Calculated properties

With r²SCAN on r²SCAN+rVV10 geometries, we obtain for an m-ZrO₂ (001) slab in vacuum (P21/c, 6 cation layers) (2×1 cell, bare, doped with 1 Mg for Zr and 1 O vacancy per 54 Å² cell, dopants in the second cation layer) (remark: the same calculation in r2SCAN+rVV10 missed its lab check; the doped film is only metastable with the dopants in the middle) a segregation energy from the film's middle (negative if favorable) of -0.544 eV per Mg. With r²SCAN on r²SCAN+rVV10 geometries, we obtain for a free-standing (001) film of 6 cation layers cut from monoclinic (P21/c) Hf0.5Zr0.5O2 (Hf and Zr in alternate planes, 2×1 cell, bare, doped with 1 Mg for Hf and 1 O vacancy per 53 Å² cell, dopants in the outermost cation layer at the face with the lower vacuum level before doping) (remark: the same calculation in r2SCAN+rVV10 missed its lab check) a segregation energy from the film's middle (negative if favorable) of -1.383 eV per Mg.